Computed values

Task: estimate the r2SCAN+rVV10 result for the band of the wag of SiH2 bonded to Cl and Sn (one mode per cell) at the reacting site after the step SiH2Cl2(g) → SiH2Cl* + Cl* (at the two atoms of one dimer (bare Si and bare Sn)) on Si(001)-2×1 with all other surface sites capped by H (lateral cell size 2.4 nm²) (remark: the product may have lower forms).
Answer: wave number (harmonic) 783 cm-1 and ω_harm (D in place of H) 587 cm-1

Task: estimate the r2SCAN+rVV10 result for a gain peak (mostly the O-H stretch of hydrogen-bonded OH bonded to Si; the lower in wavenumber of 2 such) in the infrared difference spectrum (after less before, reacting groups only, field normal to the surface, 20 cm-1 line width) of the step O-H* + SiMe2(NMe2)2 → O-SiMe(NMe2)2* + CH4 on SiO2 (amorphous, surface OH: 4.1 nm⁻²) (lateral cell size 1.5 nm²) (remark: such values missed their lab check in r2SCAN+rVV10; one small patch, and a learned potential made the glass; the product may have lower forms).
Answer: wave number (harmonic) 2836 cm-1

Task: estimate the PBEsol at r2SCAN's lattice result for the point defect C(i) in beta-Si3N4 (charge +4, Cs symmetry, local vibrational mode: the 2nd highest of 2).
Answer: wave number within the harmonic approximation 1379 cm-1